Calculated properties

Pt6Pd5Si in #65, keeping the Pt6Ni5Si lattice by HISS -> calculated bandgap 0.00 eV
SrCaMg4O6 in #12 by DD-RSH-CAM -> calculated bandgap 6.57 eV
C6H10N22O4 in #2, P = 3 GPa by HSE06+D3(BJ) -> calculated bandgap 3.81 eV
SnSeO in #144, -1% (0001) biaxial strain by B1WC -> calculated bandgap 2.05 eV
YCo in #63, -3% axial strain in the [100] direction by HSE06 -> calculated bandgap 0.00 eV
Au2ZnIn3 in Pn-3m, on the lattice of Au2Al3Zn by HSE06 -> calculated bandgap 0.00 eV
Mg2GdPt9 in #166 by HSE06 -> calculated bandgap 0.00 eV
Li7TaO6 in #146, +1% (10-10) biaxial strain by DD-r2SCANH -> calculated bandgap 7.56 eV